First-principles data

gaseous Mg(SiH3)2; PBE0-D3(BJ); coordination bond length Mg-Si, central atom to ligand: 2.580 Å; q(Mg) of the central atom, IAO: 1.17 e; QTAIM charge on the central Mg: 1.41 e